compound	space group	case	functional	median energy of optical excitations [eV]
PbSnO2	Pmmn, No. 59	-	rev-vdW-DF2	2.375
Rb2InBiI6	Fm-3m	-	r²SCAN	2.170
CsTaAs2O8	C2/m, No. 12	-	GGA-PBEsol	8.332
Ti4Co3IrP4	P-43m	on the lattice of Ti4Co3IrAs4	GGA-PBEsol	3.150
SNF	P-421c, No. 114	at 3 GPa	SOGGA11	8.322
Mg2ZnCdO4	C2/m, No. 12	-	B1WC	10.47
CdO	P3m1, No. 156	-	AK13	5.819
LaAlSe2	Cm, No. 8	at 3 GPa	MS2	3.174